Computed values

When a 5-atom iridium nucleus on the clean MgO(100) surface (lowest-energy structure lying parallel to the surface) is calculated with r²SCAN+rVV10 (remark: the program warned about an electronic state; the flat form isn't level), the shortest Ir-Ir bond length in the cluster is 2.29 Å, the min. distance to a surface oxygen atom is 1.94 Å, the Q_Bader of the cluster is -0.48 e, the total Hirshfeld spin moment of the cluster is 3.1 Bohr magnetons and the adhesion energy from a single-point free-cluster reference at the supported geometry (positive if bound) is 3.31 eV.
When a 2-atom Ir cluster on α-cristobalite SiO2(101) with 4.9 single silanols per nm² (lowest flat-lying form) is calculated with r²SCAN+rVV10 (remark: the flat form isn't level), the shortest Ir-Ir bond length in the cluster is 2.24 Å, the min. distance to a surface hydrogen atom is 2.18 Å, the Q_Bader of the cluster is 0.04 e, the total Hirshfeld spin moment of the cluster is 3.9 Bohr magnetons and the adhesion energy from a single-point free-cluster reference at the supported geometry (positive if bound) is 1.37 eV.
When Ir_6 on graphene (most stable structure that is 3D or stands on the surface) is calculated with r²SCAN+rVV10, the shortest Ir-Ir bond length in the cluster is 2.37 Å, the min. distance to a surface carbon atom is 2.24 Å, the Q_Bader of the cluster is 0.55 e, the total Hirshfeld spin moment of the cluster is 5.2 Bohr magnetons and the adhesion energy from a single-point free-cluster reference at the supported geometry (positive if bound) is 1.83 eV.
When 3-atom Ir cluster on the Pt(111) surface (most stable structure that is 3D or stands on the surface) is calculated with r²SCAN+rVV10, the shortest Ir-Ir bond length in the cluster is 2.34 Å, the min. distance to a surface platinum atom is 2.48 Å, the Q_Bader of the cluster is 0.27 e, the total Hirshfeld spin moment of the cluster is 2.1 Bohr magnetons and the adhesion energy from a single-point free-cluster reference at the supported geometry (positive if bound) is 8.38 eV.
When Ir_2 adsorbed on pristine β-Si3N4(0001) (lowest-energy structure lying parallel to the surface) is calculated with r²SCAN+rVV10 (remark: the surface is metastable, as it has a lower form), the shortest Ir-Ir bond length in the cluster is 2.45 Å, the min. distance to a surface nitrogen atom is 1.95 Å, the Q_Bader of the cluster is -0.16 e, the total Hirshfeld spin moment of the cluster is 1.5 Bohr magnetons and the adhesion energy from a single-point free-cluster reference at the supported geometry (positive if bound) is 9.10 eV.
We ran r²SCAN+rVV10 on a 4-atom Ir cluster on TiN(111) terminated by a complete O layer at the positions of the next N layer (lowest-energy structure lying parallel to the surface) (remark: an idealized termination; the flat form isn't level) and found that its shortest Ir-Ir bond length in the cluster is 2.37 Å, its min. distance to a surface oxygen atom is 2.04 Å, its Q_Bader of the cluster is 0.76 e, its total Hirshfeld spin moment of the cluster is 2.3 Bohr magnetons and its adhesion energy from a single-point free-cluster reference at the supported geometry (positive if bound) is 3.49 eV.
We ran GGA-PBEsol on a 3-atom Ir cluster on Rh(111) (lowest flat-lying form) and found that its shortest Ir-Ir bond length in the cluster is 2.41 Å, its min. distance to a surface rhodium atom is 2.43 Å, its Q_Bader of the cluster is -0.28 e, its total Hirshfeld spin moment of the cluster is 0.0 Bohr magnetons and its adhesion energy from a single-point free-cluster reference at the supported geometry (positive if bound) is 11.19 eV.
When Ir_6 on 2D hexagonal BN (monolayer) (most stable structure that is 3D or stands on the surface) is calculated with r²SCAN+rVV10, the shortest Ir-Ir bond length in the cluster is 2.32 Å, the min. distance to a surface nitrogen atom is 2.25 Å, the Q_Bader of the cluster is 0.02 e, the total Hirshfeld spin moment of the cluster is 5.7 Bohr magnetons and the adhesion energy from a single-point free-cluster reference at the supported geometry (positive if bound) is 2.23 eV.
We ran r²SCAN+rVV10 on a 5-atom iridium nucleus on the clean GaN(10-10) surface (most stable structure that is 3D or stands on the surface) and found that its shortest Ir-Ir bond length in the cluster is 2.36 Å, its min. distance to a surface nitrogen atom is 2.08 Å, its Q_Bader of the cluster is -0.10 e, its total Hirshfeld spin moment of the cluster is 3.0 Bohr magnetons and its adhesion energy from a single-point free-cluster reference at the supported geometry (positive if bound) is 9.56 eV.
When a 3-atom Ir cluster on the hydroxylated α-Al2O3(0001) surface (bridging OH density 15.3 nm⁻²) (most stable structure that is 3D or stands on the surface) is calculated with r²SCAN+rVV10, the shortest Ir-Ir bond length in the cluster is 2.32 Å, the min. distance to a surface hydrogen atom is 2.16 Å, the Q_Bader of the cluster is -0.07 e, the total Hirshfeld spin moment of the cluster is 4.9 Bohr magnetons and the adhesion energy from a single-point free-cluster reference at the supported geometry (positive if bound) is 3.02 eV.
When a 6-atom Ir cluster on bare ZrN(100) (lowest heaped or upright form) is calculated with r²SCAN+rVV10 (remark: the program warned about an electronic state), the shortest Ir-Ir bond length in the cluster is 2.40 Å, the min. distance to a surface nitrogen atom is 1.99 Å, the Q_Bader of the cluster is -3.13 e, the total Hirshfeld spin moment of the cluster is 0.9 Bohr magnetons and the adhesion energy from a single-point free-cluster reference at the supported geometry (positive if bound) is 19.52 eV.
We ran r²SCAN+rVV10 on Ir_4 on single-layer WS2 (most stable structure that is 3D or stands on the surface) and found that its shortest Ir-Ir bond length in the cluster is 2.43 Å, its min. distance to a surface sulfur atom is 2.21 Å, its Q_Bader of the cluster is 0.31 e, its total Hirshfeld spin moment of the cluster is 0.0 Bohr magnetons and its adhesion energy from a single-point free-cluster reference at the supported geometry (positive if bound) is 5.20 eV.
When a 6-atom iridium nucleus on the clean AlN(10-10) surface (lowest-energy structure lying parallel to the surface) is calculated with r²SCAN+rVV10 (remark: the flat form isn't level), the shortest Ir-Ir bond length in the cluster is 2.35 Å, the min. distance to a surface nitrogen atom is 1.99 Å, the Q_Bader of the cluster is -1.56 e, the total Hirshfeld spin moment of the cluster is 1.8 Bohr magnetons and the adhesion energy from a single-point free-cluster reference at the supported geometry (positive if bound) is 11.65 eV.
When Ir_4 on single-layer MoTe2 (lowest-energy structure lying parallel to the surface) is calculated with r²SCAN+rVV10 (remark: the flat form isn't level), the shortest Ir-Ir bond length in the cluster is 2.47 Å, the min. distance to a surface tellurium atom is 2.49 Å, the Q_Bader of the cluster is -0.95 e, the total Hirshfeld spin moment of the cluster is 0.0 Bohr magnetons and the adhesion energy from a single-point free-cluster reference at the supported geometry (positive if bound) is 5.18 eV.
We ran r²SCAN+rVV10 on the Ir_2 cluster on a 1T-HfS2 monolayer (lowest-energy configuration found, surface reaction allowed) (remark: it reacts with the surface, and a lower structure may well be missing) and found that its shortest Ir-Ir bond length in the cluster is 2.64 Å, its min. distance to a surface sulfur atom is 2.27 Å, its Q_Bader of the cluster is -0.45 e, its total Hirshfeld spin moment of the cluster is 0.0 Bohr magnetons and its adhesion energy from a single-point free-cluster reference at the supported geometry (positive if bound) is 8.98 eV.
When Ir4 cluster on defective freestanding 1L-MoS2, with 1 of every 16 top-face S atoms missing (most stable structure that is 3D or stands on the surface) is calculated with r²SCAN+rVV10, the shortest Ir-Ir bond length in the cluster is 2.42 Å, the min. distance to a surface sulfur atom is 2.27 Å, the Q_Bader of the cluster is 0.23 e, the total Hirshfeld spin moment of the cluster is 0.0 Bohr magnetons and the adhesion energy from a single-point free-cluster reference at the supported geometry (positive if bound) is 10.14 eV.
When a 2-atom Ir cluster on Ru(0001), with a full layer of H in fcc hollows (lowest form found, including any reaction with the surface) is calculated with r²SCAN+rVV10 (remark: it reacts with the surface, and a lower structure may well be missing), the shortest Ir-Ir bond length in the cluster is 2.60 Å, the min. distance to a surface hydrogen atom is 1.57 Å, the Q_Bader of the cluster is 0.10 e, the total Hirshfeld spin moment of the cluster is 0.0 Bohr magnetons and the adhesion energy from a single-point free-cluster reference at the supported geometry (positive if bound) is 8.96 eV.
We ran r²SCAN+rVV10 on a 2-atom Ir cluster on Si(100)-(2×1), with one F on each dimer atom (lowest form found, including any reaction with the surface) (remark: an atom lies within the surface; it reacts with the surface, and a lower structure may well be missing) and found that its shortest Ir-Ir bond length in the cluster is 2.77 Å, its min. distance to a surface silicon atom is 2.34 Å, its Q_Bader of the cluster is -2.95 e, its total Hirshfeld spin moment of the cluster is 0.0 Bohr magnetons and its adhesion energy from a single-point free-cluster reference at the supported geometry (positive if bound) is 10.01 eV.
We ran GGA-PBEsol on a 5-atom iridium nucleus on the clean RuAl(110) surface (lowest-energy structure lying parallel to the surface) and found that its shortest Ir-Ir bond length in the cluster is 2.43 Å, its min. distance to a surface aluminum atom is 2.39 Å, its Q_Bader of the cluster is -2.54 e, its total Hirshfeld spin moment of the cluster is 0.0 Bohr magnetons and its adhesion energy from a single-point free-cluster reference at the supported geometry (positive if bound) is 17.12 eV.
We ran r²SCAN+rVV10 on a 4-atom Ir cluster on Ir(111) (lowest flat-lying form) and found that its shortest Ir-Ir bond length in the cluster is 2.56 Å, its min. distance to a surface iridium atom is 2.54 Å, its Q_Bader of the cluster is -0.12 e, its total Hirshfeld spin moment of the cluster is 3.5 Bohr magnetons and its adhesion energy from a single-point free-cluster reference at the supported geometry (positive if bound) is 12.67 eV.
When a 6-atom iridium nucleus on the clean IrO2(110) surface (most stable structure that is 3D or stands on the surface) is calculated with r²SCAN+rVV10 (remark: the thin slab distorts), the shortest Ir-Ir bond length in the cluster is 2.42 Å, the min. distance to a surface oxygen atom is 1.94 Å, the Q_Bader of the cluster is 1.83 e, the total Hirshfeld spin moment of the cluster is 1.9 Bohr magnetons and the adhesion energy from a single-point free-cluster reference at the supported geometry (positive if bound) is 15.31 eV.
When 3-atom Ir cluster on the Ag(111) surface (lowest-energy structure lying parallel to the surface) is calculated with r²SCAN+rVV10, the shortest Ir-Ir bond length in the cluster is 2.43 Å, the min. distance to a surface silver atom is 2.63 Å, the Q_Bader of the cluster is -0.50 e, the total Hirshfeld spin moment of the cluster is 2.7 Bohr magnetons and the adhesion energy from a single-point free-cluster reference at the supported geometry (positive if bound) is 6.36 eV.
We ran GGA-PBEsol on Ir_2 on clean tetragonal W2N(001) (β-Mo2N structure) (lowest-energy configuration found, surface reaction allowed) (remark: it reacts with the surface, and a lower structure may well be missing; the surface is metastable, as it has a lower form) and found that its shortest Ir-Ir bond length in the cluster is 2.61 Å, its min. distance to a surface tungsten atom is 2.48 Å, its Q_Bader of the cluster is -1.90 e, its total Hirshfeld spin moment of the cluster is 0.0 Bohr magnetons and its adhesion energy from a single-point free-cluster reference at the supported geometry (positive if bound) is 12.75 eV.
When Ir_5 adsorbed on pristine β-Mo2N(001) (lowest-energy structure lying parallel to the surface) is calculated with GGA-PBEsol, the shortest Ir-Ir bond length in the cluster is 2.69 Å, the min. distance to a surface nitrogen atom is 1.93 Å, the Q_Bader of the cluster is -3.20 e, the total Hirshfeld spin moment of the cluster is 0.0 Bohr magnetons and the adhesion energy from a single-point free-cluster reference at the supported geometry (positive if bound) is 26.13 eV.